Calculations on trigonal BaPb2F6 (P-3m1, No. 164) with DD-r2SCANH with spin-orbit coupling yield a DD-r2SCANH minimum direct gap minus fundamental gap of 0.09 eV.
Calculations on tetragonal ThSbTe (P4/nmm, No. 129) with r2SCAN+rVV10 yield a computed band gap E_g of 0.0 eV.
Calculations on NaAu3Ga (Pmn21) (no spin) with r²SCAN yield a formation enthalpy of -0.3 eV/atom.
Measurements on Sb2O5 (C2/c) find a formation enthalpy of -971.9 kJ/mol (298 K). Calculations on tetragonal Sb2O5 (I-4, No. 82) with r²SCAN yield a formation enthalpy of -1.2 eV/atom.
With r2SCAN+rVV10, we obtain for RbTlS2 (I-4m2) a formation enthalpy of -0.8 eV/atom.
With r2SCAN+rVV10, we obtain for Tl3NbO4 (Imm2) a D_calc of 7.81 g/cm3, an E_hull (compound itself excluded from the hull) of 9 meV per atom and a cohesive energy per atom of 4.87 eV/atom.
With r2SCAN+rVV10, we obtain for trigonal RaSr2I6 (P-31m, No. 162) a computed minimum direct band gap of 4.49 eV.
As measured, Cs2S (Pnma) has a density of 4.19 g/cm³ (direct density measurement) and a cohesive energy of 2.74 eV per atom (heats of formation). With GGA-PBE, we obtain for cubic Cs2S (Fm-3m, No. 225) a D_calc of 3.56 g/cm3 and a cohesive energy per atom of 2.52 eV/atom.